Calculated properties

cubic ordered Sn0.875Si0.125 in No. 215
functional: GFN1-xTB (tight binding)
mixing energy relative to Si and Sn in the Fd-3m structure: 36.58 meV/atom